{"formula": "corundum (Al2O3)", "case": "Rh-for-Al substitution (RhAl), charge -1, spin 1/2, about C1 symmetry, nucleus: Al with 6 O at 1.82 to 2.03 Å, 2.76 Å from the atom with the most spin", "xc": "PBEsol on HSE06 geometries", "aluminum-27 nuclear quadrupole coupling eQV_zz/h [MHz]": -1.83, "atomic spin population (Voronoi partitioning) [electrons]": -0.001}